beta-Al2Ca3N4, temperature: 300 | PET-OMAD, anharmonic (SCPH), on a structure that the potential relaxed and DFT didn't | lowest static frequency in the superlattice at 300 K by SCPH in a learned potential 73 cm⁻¹ | static frequency of the softest mode that doubles the cell at 300 K by SCPH in a learned potential 87 cm⁻¹ | anharmonicity σ, with zero-point motion, at 300 K by SCPH in a learned potential 0.20 | vibrational free energy at 300 K by SCPH in a learned potential 45.0 meV per atom | temperature from which it is stable by SCPH in a learned potential 0.0 K | anharmonicity σ, without zero-point motion, at 300 K by SCPH in a learned potential 0.18
Ga2Al4O9 in P-3c1, temperature: 300 | PET-OMAD, anharmonic (SCPH), on a structure that the potential relaxed and DFT didn't | lowest static frequency in the superlattice at 300 K by SCPH in a learned potential 112 cm⁻¹ | static frequency of the lowest optical mode at Γ, if it's polar, at 300 K by SCPH in a learned potential 112 cm⁻¹ | anharmonicity σ, with zero-point motion, at 300 K by SCPH in a learned potential 0.20 | vibrational free energy at 300 K by SCPH in a learned potential 67.4 meV per atom | anharmonicity σ, without zero-point motion, at 300 K by SCPH in a learned potential 0.18